DFT results

In$_{3}$SbS$_{4}$ in P$\bar{1}$, no. 2 / r2SCAN+rVV10 / crystallographic density D$_{x}$: 4.71 g cm⁻³ / ΔE vs. competing phases: 45 meV atom⁻¹ / cohesive energy (E$_{coh}$): 3.50 eV atom⁻¹
InSbO$_{3}$ in Pnma, no. 62 / r2SCAN+rVV10 / crystallographic density D$_{x}$: 6.73 g cm⁻³ / ΔE vs. competing phases: 32 meV atom⁻¹ / cohesive energy (E$_{coh}$): 4.45 eV atom⁻¹
FeMg$_{3}$Ca$_{4}$Si$_{8}$O$_{24}$ in P1, no. 1 / r2SCAN+U / crystallographic density D$_{x}$: 3.37 g cm⁻³ / ΔE vs. competing phases: 0 meV atom⁻¹
TiMnTe$_{2}$ in P6$_{3}$/mmc, no. 194 / r2SCAN+rVV10 / crystallographic density D$_{x}$: 6.40 g cm⁻³ / cohesive energy (E$_{coh}$): 3.94 eV atom⁻¹
Al$_{13}$Fe$_{2}$Nb$_{5}$ in I4/m, no. 87 / GGA-PBEsol / crystallographic density D$_{x}$: 5.02 g cm⁻³ / DOS at the Fermi level: 0.30 per eV per atom
LaRuSi in P4/nmm / r2SCAN+rVV10 / crystallographic density D$_{x}$: 6.98 g cm⁻³ / ΔE vs. competing phases: -29 meV atom⁻¹ / cohesive energy (E$_{coh}$): 6.08 eV atom⁻¹ / DOS at the Fermi level: 0.73 per eV per atom
CaCO3 in P212121 / r²SCAN / crystallographic density D$_{x}$: 3.20 g cm⁻³ / ΔE vs. competing phases: 259 meV atom⁻¹ / cohesive energy (E$_{coh}$): 5.82 eV atom⁻¹; vs measured: CaCO3 (R-3c): cohesive energy = 2849.3 kJ/mol (298 K, enthalpy of atomisation at 298.15 K); CaCO3 (hexagonal): density = 2.71 g/cm³ (single crystal)
In$_{5}$V$_{3}$Sr in P4/nmm, no. 129 / r²SCAN / crystallographic density D$_{x}$: 6.02 g cm⁻³ / ΔE vs. competing phases: 162 meV atom⁻¹ / cohesive energy (E$_{coh}$): 3.18 eV atom⁻¹ / DOS at the Fermi level: 0.62 per eV per atom
Nb$_{2}$GaAgS$_{5}$ in Pmn2$_{1}$, no. 31 / r2SCAN+rVV10 / crystallographic density D$_{x}$: 5.12 g cm⁻³ / ΔE vs. competing phases: 39 meV atom⁻¹ / cohesive energy (E$_{coh}$): 4.90 eV atom⁻¹
AlSi$_{3}$ in R3m, no. 160 / r²SCAN / crystallographic density D$_{x}$: 2.15 g cm⁻³ / cohesive energy (E$_{coh}$): 4.18 eV atom⁻¹ / DOS at the Fermi level: 0.327 per eV per atom
Mn$_{3}$C$_{2}$N in P$\bar{6}$m2, no. 187 / r²SCAN / crystallographic density D$_{x}$: 6.79 g cm⁻³ / ΔE vs. competing phases: 385 meV atom⁻¹ / cohesive energy (E$_{coh}$): 4.84 eV atom⁻¹ / DOS at the Fermi level: 0.20 per eV per atom
SnSb$_{2}$Se$_{3}$S in Pmc2$_{1}$, no. 26 / r2SCAN+rVV10 / crystallographic density D$_{x}$: 5.51 g cm⁻³ / ΔE vs. competing phases: 14 meV atom⁻¹ / cohesive energy (E$_{coh}$): 3.23 eV atom⁻¹
Lu3InC in P63/mmc / r²SCAN / crystallographic density D$_{x}$: 9.76 g cm⁻³ / ΔE vs. competing phases: 98 meV atom⁻¹ / cohesive energy (E$_{coh}$): 5.21 eV atom⁻¹ / DOS at the Fermi level: 0.14 per eV per atom
MnTa$_{2}$Mg in P4/nmm, no. 129 / r²SCAN / crystallographic density D$_{x}$: 10.62 g cm⁻³ / ΔE vs. competing phases: 51 meV atom⁻¹ / cohesive energy (E$_{coh}$): 5.23 eV atom⁻¹ / DOS at the Fermi level: 0.49 per eV per atom
SnMnS$_{2}$ in Pnma, no. 62 / r2SCAN+rVV10 / crystallographic density D$_{x}$: 4.28 g cm⁻³ / ΔE vs. competing phases: 32 meV atom⁻¹ / cohesive energy (E$_{coh}$): 4.05 eV atom⁻¹
Cu2MoO3 in Immm / r²SCAN / crystallographic density D$_{x}$: 6.49 g cm⁻³ / ΔE vs. competing phases: 313 meV atom⁻¹ / cohesive energy (E$_{coh}$): 4.73 eV atom⁻¹ / DOS at the Fermi level: 0.26 per eV per atom
YScZrO5 in P-1 / r²SCAN / crystallographic density D$_{x}$: 5.02 g cm⁻³ / ΔE vs. competing phases: 24 meV atom⁻¹ / cohesive energy (E$_{coh}$): 7.32 eV atom⁻¹
InNaSe$_{2}$ in R$\bar{3}$m, no. 166 / r2SCAN+rVV10 / crystallographic density D$_{x}$: 5.19 g cm⁻³ / ΔE vs. competing phases: -63 meV atom⁻¹ / cohesive energy (E$_{coh}$): 3.31 eV atom⁻¹
Ga$_{2}$Ni$_{3}$Sb$_{4}$ in P2$_{1}$/m, no. 11 / r2SCAN+rVV10 / crystallographic density D$_{x}$: 7.85 g cm⁻³ / ΔE vs. competing phases: 37 meV atom⁻¹ / cohesive energy (E$_{coh}$): 3.80 eV atom⁻¹ / DOS at the Fermi level: 0.33 per eV per atom
SnHfCoO$_{6}$ in P$\bar{1}$, no. 2 / r2SCAN+U+rVV10 / crystallographic density D$_{x}$: 7.32 g cm⁻³ / ΔE vs. competing phases: 113 meV atom⁻¹
Fe$_{2}$ThGeC in P6$_{3}$/mmc, no. 194 / r²SCAN / crystallographic density D$_{x}$: 8.80 g cm⁻³ / ΔE vs. competing phases: 167 meV atom⁻¹ / cohesive energy (E$_{coh}$): 5.56 eV atom⁻¹ / DOS at the Fermi level: 0.56 per eV per atom
Au2RuO5 in Amm2 / r²SCAN / crystallographic density D$_{x}$: 8.49 g cm⁻³ / ΔE vs. competing phases: 77 meV atom⁻¹ / cohesive energy (E$_{coh}$): 3.88 eV atom⁻¹ / DOS at the Fermi level: 0.21 per eV per atom
ZrNb2Fe4Si in R3m / GGA-PBEsol / crystallographic density D$_{x}$: 8.13 g cm⁻³ / ΔE vs. competing phases: 46 meV atom⁻¹ / DOS at the Fermi level: 0.97 per eV per atom
NbGaO$_{3}$ in P2$_{1}$, no. 4, nonmagnetic calculation / r²SCAN / crystallographic density D$_{x}$: 5.37 g cm⁻³ / cohesive energy (E$_{coh}$): 5.92 eV atom⁻¹
FeRbSiO$_{4}$ in P31c, no. 159 / r2SCAN+U / crystallographic density D$_{x}$: 3.44 g cm⁻³ / ΔE vs. competing phases: -20 meV atom⁻¹
IrRu$_{3}$ in P6$_{3}$/mmc, no. 194 / r²SCAN / crystallographic density D$_{x}$: 15.04 g cm⁻³ / ΔE vs. competing phases: 50 meV atom⁻¹ / cohesive energy (E$_{coh}$): 6.51 eV atom⁻¹ / DOS at the Fermi level: 0.81 per eV per atom
Pd$_{3}$NiSr$_{2}$ in R$\bar{3}$m, no. 166 / r²SCAN / crystallographic density D$_{x}$: 7.93 g cm⁻³ / ΔE vs. competing phases: 61 meV atom⁻¹ / cohesive energy (E$_{coh}$): 3.90 eV atom⁻¹ / DOS at the Fermi level: 0.53 per eV per atom
WGaLaO$_{6}$ in R3, no. 146 / r²SCAN / crystallographic density D$_{x}$: 7.14 g cm⁻³ / ΔE vs. competing phases: 131 meV atom⁻¹ / cohesive energy (E$_{coh}$): 6.17 eV atom⁻¹
WTa$_{2}$O$_{7}$ in P2$_{1}$/c, no. 14 / r2SCAN+rVV10 / crystallographic density D$_{x}$: 9.39 g cm⁻³ / ΔE vs. competing phases: 8 meV atom⁻¹ / cohesive energy (E$_{coh}$): 7.33 eV atom⁻¹ / DOS at the Fermi level: 0.04 per eV per atom
WO3(N2O4) in P21 / r2SCAN+rVV10 / crystallographic density D$_{x}$: 4.14 g cm⁻³ / cohesive energy (E$_{coh}$): 4.85 eV atom⁻¹
Fe2CuAuP2 in P21/m / r2SCAN+rVV10 / crystallographic density D$_{x}$: 9.32 g cm⁻³ / ΔE vs. competing phases: 182 meV atom⁻¹ / cohesive energy (E$_{coh}$): 4.30 eV atom⁻¹ / DOS at the Fermi level: 0.38 per eV per atom
Zr2PtSb4 in P21/m / r2SCAN+rVV10 / crystallographic density D$_{x}$: 8.99 g cm⁻³ / ΔE vs. competing phases: 86 meV atom⁻¹ / cohesive energy (E$_{coh}$): 4.85 eV atom⁻¹ / DOS at the Fermi level: 0.31 per eV per atom